With optPBE-vdW, we obtain for the Ba3In2O4S2(101) surface [No. 139] (8.4-Å-thick slab) a computed direct gap Eg,dir of 0.613 eV.
With DFT (LDA), we obtain for the L21 MnFe2Ge(110) surface (4.0-Å-thick slab) (remark: doubtful: it includes the strain energy of another functional's geometry) a specific surface energy of 2.4 J m-2.
Calculations on a (010) film of Ca3PdCu (thickness ≈ 8 Å, indices referred to the ordered cell, Sr substituted for the outermost Ca) with DFT (r2SCAN) yield a mean density of states in a window of roughly ±0.2 eV centred on EF of 0.548 states/eV per atom.
Calculations on the ScBi3O6(010) surface [No. 14] (12.3-Å-thick slab) with DFT (LDA) (remark: doubtful: the cell may not be fully relaxed) yield an electron affinity χ of 3.5 eV.
With HISS, we obtain for CaGa2As2O7 [R32] a computed maximum gap around the Fermi energy of 5.988 eV, a computed HOMO-LUMO gap of 5.988 eV, a Hill-averaged shear modulus GH of 26.53 GPa, a Young's modulus (Voigt–Reuss–Hill average) of 70.93 GPa, a C11 of 149.7 GPa and a C12 of 76.77 GPa.
With SevenNet-l3i5 (machine-learned potential), we obtain for Co8Si3Ge [No. 6] an energy of mixing ΔE_mix (reference states: Co2Si and Co2Ge, both in space group Pnma) of 5.986 meV per atom.
With DFT-PBEsol, we obtain for K4Sr3CdBi4 [No. 121] a CBM effective mass of 0.11 m_0.
Calculations on Hf4Ni4Bi3Sb [No. 42] with r2SCAN+D3(BJ) yield a computed E_gap of 0.0 eV.
With r2SCAN0, we obtain for an O(i)^{×} center in double perovskite Ca2MnWO6 (supercell of 40 atoms) (remark: not the ground state) a computed maximum gap around the Fermi energy of 2.406 eV, a computed HOMO-LUMO gap of 2.406 eV, a net spin magnetic moment per cell of 18 μB and a largest local spin magnetic moment μ_spin of 4.455 μB.
Calculations on the Nb2CSi(11-20) surface [No. 194] (6.4-Å-thick slab) with rev-vdW-DF2 yield a mean density of states in a window of roughly ±0.2 eV centred on EF of 0.513 states/eV per atom.
With DFT-PBEsol, we obtain for the Ta2Rh3(010) surface [No. 43] (13.1-Å-thick slab) a mean density of states in a window of roughly ±0.2 eV centred on EF of 0.910 states/eV per atom.
With r2SCAN-L, we obtain for BaLaNiO4 [Cmcm] a mean density of states in a window of roughly ±0.4 eV centred on EF of 0.167 states/eV per atom.
Calculations on Zr3Ti3GaSb2 [No. 189] with DFT-PBEsol yield a mean density of states in a window of roughly ±0.4 eV centred on EF of 0.599 states/eV per atom.
Calculations on the (11-20) surface of TaNbC2 [R3m] (9.3 Å film) with r2SCAN+SOC yield a workfunction of 3.9 eV.
With SCAN, we obtain for a Mo(Hf)^{×} center in HfTiMo2N2 [No. 6] (supercell of 24 atoms) a mean density of states in a window of roughly ±0.4 eV centred on EF of 0.494 states/eV per atom.
Calculations on In5Te2SeS2 [No. 166] with DFT-PBEsol (remark: without LO-TO splitting) yield a highest Γ-point phonon frequency of 167 1/cm.
With DFT-PBEsol, we obtain for Sr2ZrMnO6 [No. 225] (remark: not the ground state) a polycrystalline Poisson's ratio ν (Hill average) of 0.258, a polycrystalline longitudinal sound velocity of 7.487 km/s, a transverse sound velocity vt of the polycrystalline aggregate of 4.276 km/s and a Debye temperature from elastic constants of 614.4 K.
Calculations on a Fe(Rh) center in RhAl3 [No. 136] (on 1 of 8 sublattice sites) with LAK yield a mean density of states in a window of roughly ±0.4 eV centred on EF of 0.251 states/eV per atom.
With vdW-DF3-opt2, we obtain for Nb2PtAl3 [No. 166] a volume of 16 Å³ per atom.
With DFT (r2SCAN), we obtain for TiAu9 [No. 12] a volume of 17 Å³ per atom.
With LAK, we obtain for Ag2Zn7 [No. 162] a mean density of states in a window of roughly ±0.4 eV centred on EF of 0.260 states/eV per atom.
With DFT-PBEsol, we obtain for a neutral C vacancy (site 3 of 4) in Hf2ZrC3 [P-3m1] (36-atom cell, from the pure elements) a formation energy of 1.1 eV.
Calculations on a sheet of RhGaSe3 [P21/m] (3 layers) with TASK yield an ionization potential of 5.6 eV.
With DFT (r2SCAN), we obtain for Na2AgTlCl6 [No. 146] a unit-cell parameter a of 6.885 Å and a unit-cell parameter c of 18.40 Å.
With rVV10, we obtain for a sheet of SrHI [No. 129] (1-layer slab) a cleavage energy of 0.3 J m-2.
Calculations on Nb2VS6 [No. 8] with DFT (LDA) yield a computed E_gap of 0.0 eV.
With PET-OMat-S (machine-learned potential), we obtain for the LiUN2(001) surface [No. 141] (16.5-Å-thick slab) a specific surface energy of 0.7 J m-2.
With DFT (r2SCAN), we obtain for Ta2Pd18In3Ga [No. 139] a volume of 15 Å³ per atom.
Calculations on AgCu2 [No. 139] with BEEF-vdW (remark: doubtful: it includes the strain energy of another functional's geometry) yield a formation enthalpy of 0.1 eV per atom.
Calculations on Y2FeGa6 [No. 225] with DFT (LDA) (remark: doubtful: it includes the strain energy of another functional's geometry) yield a formation enthalpy of -0.6 eV per atom.
With MACE-MPA-0 (machine-learned potential), we obtain for the BaCuBi(110) surface [No. 109] (5.0-Å-thick slab) a specific surface energy of 0.5 J m-2.
Calculations on Bi substituting for Sn in HfSnO4 [Cmmm] (1 in 8) with DFT (r2SCAN) yield a computed maximum gap around the Fermi energy of 1.449 eV and a computed HOMO-LUMO gap of 0.085 eV.